Calculated properties

Calculations on one impact of a neutral 25 eV Ar atom on silanol-bearing (4.9 single SiOH per nm²) α-cristobalite SiO2(101) given 4.9 HCl per nm² (normal incidence, aimed 0.1 Å from the highest Si atom, on a line passing 1.42 Å from Cl 2.3 Å above the top and 0.07 Å from H 0.8 Å above the top, slab at 0 K, depth measured below the host's highest atom, negative above it) with r2SCAN molecular dynamics (remark: one trajectory, not a mean) yield a depth coordinate of the projectile at time 1.2 fs of -5.68 Å, a depth coordinate of the projectile at time 7.1 fs of -5.03 Å, a depth coordinate of the projectile at time 13 fs of -4.38 Å, a depth coordinate of the projectile at time 19 fs of -3.75 Å, a depth coordinate of the projectile at time 24 fs of -3.28 Å and a depth coordinate of the projectile at time 26.7 fs of -3.05 Å. With r2SCAN molecular dynamics, we obtain for one impact of a neutral 25 eV O atom on reconstructed β-Si3N4(0001) surface, free of adsorbates (normally incident, aimed 1.78 Å from N at depth 0.8 Å and 0.46 Å from Si at depth 1.9 Å, substrate temperature 0 K, depths relative to the highest substrate atom, negative above it) (remark: one trajectory, not a mean) a depth coordinate of the projectile at time 0.5 fs of -1.66 Å, a depth coordinate of the projectile at time 4.1 fs of -1.03 Å, a depth coordinate of the projectile at time 7.7 fs of -0.40 Å, a depth coordinate of the projectile at time 11.3 fs of 0.23 Å, a depth coordinate of the projectile at time 15.6 fs of 0.86 Å and a depth coordinate of the projectile at time 16.2 fs of 0.91 Å.